DFT results

Calculations on an Ag contact to AlGaSb$_{2}$(001) with r2SCAN yield an interface energy per unit area of 0.679 J/m^2.

Calculations on a Sb contact to GaSb(001) with r2SCAN yield an interface energy per unit area of 0.508 J/m^2.

Calculations on an YAs contact to InGaAs$_{2}$(110) with r2SCAN yield an interface energy per unit area of 0.598 J/m^2.

With r2SCAN, we obtain for a V contact to CdS(0001) an interface energy per unit area of -0.540 J/m^2.